Simulation summary

formula, symmetry, system, functional, remark, result
alpha-FeSO4, -, at 300 K, r2SCAN+U, -, phonon frequency below which 50% of the heat is carried 86 cm-1; phonon frequency below which 90% of the heat is carried 185 cm-1
Li4As2O7, #2, -, r2SCAN, -, one-dimensional rms displacement of Li atoms at 298 K 0.113 Å; one-dimensional rms displacement of As atoms at 298 K 0.080 Å; one-dimensional rms displacement of O atoms at 298 K 0.103 Å
Ca2NbVO6, P21/c, -, r2SCAN+U, -, hull distance 0.0 meV atom⁻¹; mass density 4.57 g/cm^3
CaP, #189, -, r2SCAN, signs depend on the cell's orientation, frequency-doubling coefficient d11 -3.31 pm/V
Ga2Rh3La, #191, -, r2SCAN, has imaginary modes, most imaginary phonon frequency -25 cm-1; frequency of the highest phonon mode 310 cm-1
C8H8Cl2N4Zn, Ccce, holes, r2SCAN + SOC, -, thermoelectric power at 300 K and a carrier density of 1e+18 cm⁻³ 646 uV/K; thermoelectric power at 300 K and a carrier density of 1e+19 cm⁻³ 448 uV/K; thermoelectric power at 300 K and a carrier density of 1e+20 cm⁻³ 256 uV/K; thermoelectric power at 300 K and a carrier density of 1e+21 cm⁻³ 99 uV/K
TaCu3Te3S, #160, -, r2SCAN+rVV10, -, computed smallest direct gap 1.80 eV; computed electronic band gap Eg with SOC included 1.15 eV
In2Se5, #9, p-type carriers, r2SCAN + SOC, -, thermoelectric power at 900 K and a carrier density of 1e+18 cm⁻³ 720 uV/K; thermoelectric power at 900 K and a carrier density of 1e+19 cm⁻³ 524 uV/K; thermoelectric power at 900 K and a carrier density of 1e+20 cm⁻³ 326 uV/K; thermoelectric power at 900 K and a carrier density of 1e+21 cm⁻³ 136 uV/K